Calculated properties

When the surface reaction SiC(CH3)(NCH3)2(ads) → Me-amd(ads) + Si(ads) on Ni(111) (Me-amd: N,N'-dimethylacetamidinate) is calculated with optB88-vdW//rev-vdW-DF2 (remark: not checked against measurements), the ΔE of reaction with adsorbates at infinite separation is -1.63 eV.
We ran RPBE//rev-vdW-DF2 on the reaction Hf(CH3)2Cp2* → Hf(CH3)Cp2* + CH3* on Si-terminated HfSi(210) (axes b < c < a) (remark: this method puts whole depositions too far uphill) and found that its ΔE of reaction with adsorbates at infinite separation is 0.73 eV.
When the etch step (*N)2(*NH)Si(NH2) + HCl(g) → (*N)2(*NH)SiCl + NH3(g) (HCl replacing NH2) on β-Si3N4 (0001) slab with 6.0 surface NH2 and 6.0 surface NH per square nanometer (1.50 nm² supercell) is calculated with RPBE//r2SCAN+rVV10 (remark: not checked against measurements), the net reaction energy including product desorption, relative to the separated reactants is -0.49 eV, the energy of reaction from the isolated reactants to the adsorbed products, without desorption is -0.51 eV and the product desorption energy is 0.02 eV.
When the dissociation of adsorbed SiH3CH3 into adsorbed SiH2CH3 and H on the Si-terminated C54-TiSi2(111) surface precovered with 3.7 N(CH3)2/nm² (supercell area of 1.36 nm²) is calculated with RPBE//rev-vdW-DF2 (remark: not checked against measurements), the ΔE of reaction with adsorbates at infinite separation is 0.56 eV.
When the reaction MoOI4* → MoOI3* + I* on Si-terminated Mo5Si3(110) is calculated with rev-vdW-DF2 (remark: this method puts whole depositions too far uphill), the ΔE of reaction with adsorbates at infinite separation is -1.30 eV.
We ran r2SCAN+rVV10//rev-vdW-DF2 on HF* → F* + H* on Al-terminated D0₂₃-ZrAl3(110) (remark: not checked against measurements) and found that its ΔE of reaction with adsorbates at infinite separation is -2.02 eV.
When H loss from adsorbed CH3CH2OH to give CH3CHOH* and H* on Ru(0001) after preadsorption of 1.9 C5H5 per nm² (supercell area of 1.59 nm²) is calculated with optB88-vdW//rev-vdW-DF2 (remark: not checked against measurements), the ΔE of reaction with adsorbates at infinite separation is -0.03 eV.
We ran r2SCAN+rVV10//rev-vdW-DF2 on the reaction CN* → C* + N* on Al-terminated NiAl(100) (remark: not checked against measurements) and found that its ΔE of reaction with adsorbates at infinite separation is -1.33 eV.
When the reaction Si3H8* → SiH3SiH2SiH2* + H* on Ni-terminated δ-Ni2Si(100) (axes b < a < c) precovered with 5.7 CO per nm² (supercell area of 1.05 nm²) is calculated with optB88-vdW//rev-vdW-DF2 (remark: not checked against measurements; the layer rearranges into a higher form than its reference, and a lower one may exist; it may split as it lands), the ΔE of reaction with adsorbates at infinite separation is -0.32 eV.
We ran rev-vdW-DF2//r2SCAN+rVV10 on the reaction GeH2* → Ge* + H2(g) (elimination from an adsorbed fragment; the group's H leaves with one of its own H atoms) bridging the two atoms of one dimer (Ge and Ge) on H-terminated Ge(001)-(2×1) except at the reaction site (2.56 nm² supercell) (remark: not checked against measurements; the surface rearranged as it relaxed) and found that its reaction energy ΔEr to the isolated products is 0.32 eV, its surface reaction energy excluding product desorption is 0.29 eV and its desorption energy of the gaseous product is 0.04 eV.
When the reaction Rh(CO)* → Rh* + CO* on Si-terminated MnP-type RhSi(011) (axes b < a < c) precovered with 15.2 Si per nm² (1.58 nm² cell) is calculated with optB88-vdW//rev-vdW-DF2 (remark: this method puts whole depositions too far uphill; the surface itself rearranges), the ΔE of reaction with adsorbates at infinite separation is 0.97 eV.
We ran RPBE//rev-vdW-DF2 on HCOOH* → COOH* + H* on Rh(211) already carrying 5.6 × 10¹⁴ Cl adatoms/cm² (supercell area of 1.07 nm²) (remark: not checked against measurements; the layer rearranges into a higher form than its reference, and a lower one may exist) and found that its ΔE of reaction with adsorbates at infinite separation is 0.23 eV.
We ran r2SCAN+rVV10//rev-vdW-DF2 on the reaction SiOCH3* → CH3O* + Si* on Si-terminated ZrSi2(021) (axes c < a < b) (remark: not checked against measurements) and found that its ΔE of reaction with adsorbates at infinite separation is -0.42 eV.
When dissociation of adsorbed Al(iPr-amd)(CH3) into adsorbed Al(CH3) and adsorbed iPr-amd on Al-terminated Ni2Al3(10-11) (iPr-amd: N,N'-diisopropylacetamidinate) is calculated with optB88-vdW//rev-vdW-DF2 (remark: this method puts whole depositions too far uphill), the ΔE of reaction with adsorbates at infinite separation is -0.02 eV.
When the reaction Ga(CH3)2* + H* → GaCH3* + CH4(g) (elimination from an adsorbed fragment; the group's CH3 leaves with the other site's H) at two bonded surface atoms (In-H and N-Ga(CH3)2) on otherwise adsorbate-free InN(10-10) surface (1.61 nm² supercell) is calculated with HSE06-D3(BJ)//r2SCAN+rVV10 (remark: not checked against measurements; a carrier lies partly on the slab's underside; its electronic state is in doubt; the surface rearranged as it relaxed), the reaction energy ΔEr to the isolated products is 0.65 eV, the surface reaction energy excluding product desorption is 0.38 eV and the desorption energy of the gaseous product is 0.26 eV.
We ran RPBE//r2SCAN+rVV10 on the reaction Cl* + H* → HCl(g) (recombinative desorption) at two bonded surface atoms (Ga-Cl and P-H) on otherwise clean GaP(110) (1.25 nm² cell) (remark: not checked against measurements) and found that its ΔE_rxn (to separated products) is 0.97 eV, its surface reaction energy before desorption of the gaseous product is 1.04 eV and its desorption energy of the gas-phase product is -0.06 eV.
We ran rev-vdW-DF2 on SiH4(a) → SiH3(a) + H(a) on Si-terminated Mo3Si(110) predosed to a coverage of 6.7 I atoms/nm² (supercell area of 1.35 nm²) (remark: not checked against measurements; an adsorbed state may be short-lived) and found that its ΔE of reaction with adsorbates at infinite separation is 0.30 eV.
When CoH(PF3)3* dissociation into CoH(PF3)2* and PF3* on the Co/Si-terminated CoSi2(110) surface is calculated with r2SCAN+rVV10//rev-vdW-DF2 (remark: this method puts whole depositions too far uphill), the ΔE of reaction with adsorbates at infinite separation is -0.50 eV.
When the reaction SiH2Cl2* → SiH2Cl* + Cl* on Si-terminated PtSi(011) (axes b < a < c) precovered with 3.8 CH3 per nm² (supercell area of 1.58 nm²) is calculated with RPBE//rev-vdW-DF2 (remark: not checked against measurements), the ΔE of reaction with adsorbates at infinite separation is -1.20 eV.
When the reaction Sc(CH3NCH2)(N(CH3)2)* → Sc(N(CH3)2)* + CH3NCH2* on Sc/Si-terminated ScSi(010) (axes c < a < b) is calculated with RPBE//rev-vdW-DF2 (remark: this method puts whole depositions too far uphill), the ΔE of reaction with adsorbates at infinite separation is 1.43 eV.
We ran RPBE//r2SCAN+rVV10 on the reaction PHC(CH3)3* → PH* + H* + CH2C(CH3)2(g) (β-hydride elimination; the group's β H atom goes to a surface Ge atom that is two bonds from its site) at the two atoms of one dimer (Ge-PHC(CH3)3 and Ge-H) on otherwise clean silicon (001)-(2×1) surface whose top atomic layer is germanium (2.36 nm² supercell) (remark: not checked against measurements) and found that its reaction energy ΔEr to the isolated products is 0.75 eV, its surface reaction energy excluding product desorption is 0.99 eV and its desorption energy of the gaseous product is -0.24 eV.
We ran optB88-vdW//rev-vdW-DF2 on the AlH3Cl* → AlH3* + Cl* step on a η2-CuAl(001) slab with Al/Cu termination, Miller indices referred to axes b < c < a (remark: this method puts whole depositions too far uphill) and found that its ΔE of reaction with adsorbates at infinite separation is 0.12 eV.
When the elementary step SiCl4* → SiCl3* + Cl* on the Si-terminated (111) surface of NiSi2 at a preadsorbed Si coverage of 13.0 nm⁻² (supercell area of 1.15 nm²) is calculated with r2SCAN+rVV10//rev-vdW-DF2 (remark: not checked against measurements; the surface itself rearranges), the ΔE of reaction with adsorbates at infinite separation is -1.08 eV.
We ran ωB97M-V//r2SCAN+rVV10 on the reaction GaCl3(g) → GaCl2* + Cl* (dissociative adsorption; GaCl2 goes to the N atom and Cl to the Al atom) at two top atoms that face each other across a trough (bare Al and bare N) on clean AlN (10-10) (1.23 nm² supercell) (remark: not checked against measurements; other bonds change too) and found that its reaction energy from separated reactants to product is -3.87 eV.